compound & symmetry & method & result \\
\hline
Ni8GeAs2 & C2/m, monoclinic & r2SCAN meta-GGA & bare Drude plasma energy 3.67 eV; minimum unscreened plasma energy over polarizations 3.04 eV; ħω of the lowest plasmon 18.81 eV; −ε_1/ε_2 at 633 nm 0.25; fraction of incident sunlight absorbed by an opaque specimen 41 %; daylight transmission at 10 nm thickness 29 % \\
KH2C10O8S4 & P-1 & r2SCAN meta-GGA & bare Drude plasma energy 1.01 eV; minimum unscreened plasma energy over polarizations 0.02 eV; ħω of the lowest plasmon 0.86 eV; onset of interband transitions 3.53 eV; energy width of the transparent range above the plasmon 2.67 eV; fraction of incident sunlight absorbed by an opaque specimen 86 % \\
Pd2Au5Al & Pbam & r2SCAN meta-GGA & bare Drude plasma energy 5.29 eV; minimum unscreened plasma energy over polarizations 4.81 eV; −ε_1/ε_2 at 633 nm 0.70; fraction of incident sunlight absorbed by an opaque specimen 31 %; daylight transmission at 10 nm thickness 34 %; width of the photon-energy range with hyperbolic dispersion 0.00 eV \\
IrPtZn6 & Pmm2, orthorhombic & r2SCAN meta-GGA & bare Drude plasma energy 5.62 eV; minimum unscreened plasma energy over polarizations 4.06 eV; ħω of the lowest plasmon 16.13 eV; −ε_1/ε_2 at 633 nm 0.43; fraction of incident sunlight absorbed by an opaque specimen 36 %; daylight transmission at 10 nm thickness 27 % \\
LaPdCuGa & R3m & r2SCAN meta-GGA & bare Drude plasma energy 4.89 eV; minimum unscreened plasma energy over polarizations 2.77 eV; ħω of the lowest plasmon 12.33 eV; −ε_1/ε_2 at 633 nm 0.53; fraction of incident sunlight absorbed by an opaque specimen 38 %; daylight transmission at 10 nm thickness 41 % \\
Ti2V2Ir & I4/mmm & r2SCAN meta-GGA & bare Drude plasma energy 3.29 eV; ħω of the lowest plasmon 11.82 eV; fraction of incident sunlight absorbed by an opaque specimen 40 %; daylight transmission at 10 nm thickness 18 %; ⟨ε_2^inter⟩ (800–2500 nm) 51 \\
Ta2Ni2Rh & P4/mbm, tetragonal & r2SCAN meta-GGA & bare Drude plasma energy 3.43 eV; minimum unscreened plasma energy over polarizations 2.54 eV; ħω of the lowest plasmon 11.68 eV; fraction of incident sunlight absorbed by an opaque specimen 45 %; daylight transmission at 10 nm thickness 22 %; width of the photon-energy range with hyperbolic dispersion 0.00 eV \\
Y2MgSn2 & P4/mbm, tetragonal & r2SCAN meta-GGA & bare Drude plasma energy 2.71 eV; minimum unscreened plasma energy over polarizations 2.51 eV; ħω of the lowest plasmon 13.55 eV; fraction of incident sunlight absorbed by an opaque specimen 51 %; daylight transmission at 10 nm thickness 24 %; width of the photon-energy range with hyperbolic dispersion 0.00 eV \\
CaU3P4 & Cmmm, orthorhombic & r2SCAN meta-GGA & bare Drude plasma energy 2.25 eV; minimum unscreened plasma energy over polarizations 2.12 eV; ħω of the lowest plasmon 16.71 eV; fraction of incident sunlight absorbed by an opaque specimen 63 %; daylight transmission at 10 nm thickness 45 %; width of the photon-energy range with hyperbolic dispersion 0.00 eV \\
Ba2Ga5Ge3 & Ibam, orthorhombic & r2SCAN meta-GGA & bare Drude plasma energy 4.51 eV; minimum unscreened plasma energy over polarizations 1.85 eV; ħω of the lowest plasmon 12.21 eV; fraction of incident sunlight absorbed by an opaque specimen 39 %; daylight transmission at 10 nm thickness 18 %; width of the photon-energy range with hyperbolic dispersion 0.45 eV \\
Y3Cu2Al & P4/mmm & r2SCAN meta-GGA & bare Drude plasma energy 3.58 eV; minimum unscreened plasma energy over polarizations 3.10 eV; ħω of the lowest plasmon 12.52 eV; −ε_1/ε_2 at 633 nm 0.06; fraction of incident sunlight absorbed by an opaque specimen 45 %; daylight transmission at 10 nm thickness 31 % \\
TiB & Pnma & r2SCAN meta-GGA & bare Drude plasma energy 4.47 eV; minimum unscreened plasma energy over polarizations 3.35 eV; ħω of the lowest plasmon 9.83 eV; fraction of incident sunlight absorbed by an opaque specimen 49 %; daylight transmission at 10 nm thickness 26 %; width of the photon-energy range with hyperbolic dispersion 0.00 eV \\
KLi4Ag3F12 & Im-3, cubic & r2SCAN meta-GGA & bare Drude plasma energy 0.13 eV; ħω of the lowest plasmon 4.37 eV; onset of interband transitions 2.63 eV; energy width of the transparent range above the plasmon 0.00 eV; fraction of incident sunlight absorbed by an opaque specimen 89 %; daylight transmission at 10 nm thickness 94 % \\
ThOs2Ge2 & I4/mmm & r2SCAN meta-GGA & bare Drude plasma energy 4.20 eV; minimum unscreened plasma energy over polarizations 3.21 eV; ħω of the lowest plasmon 16.77 eV; fraction of incident sunlight absorbed by an opaque specimen 53 %; daylight transmission at 10 nm thickness 31 %; width of the photon-energy range with hyperbolic dispersion 0.00 eV \\
Ag2AuBi & Cmcm, orthorhombic & r2SCAN meta-GGA & bare Drude plasma energy 5.51 eV; ħω of the lowest plasmon 9.33 eV; −ε_1/ε_2 at 633 nm 0.45; fraction of incident sunlight absorbed by an opaque specimen 31 %; daylight transmission at 10 nm thickness 19 %; width of the photon-energy range with hyperbolic dispersion 0.00 eV \\
V4Al3 & I4/mmm, tetragonal & r2SCAN meta-GGA & bare Drude plasma energy 3.94 eV; minimum unscreened plasma energy over polarizations 1.95 eV; ħω of the lowest plasmon 18.14 eV; fraction of incident sunlight absorbed by an opaque specimen 44 %; daylight transmission at 10 nm thickness 22 %; width of the photon-energy range with hyperbolic dispersion 0.00 eV \\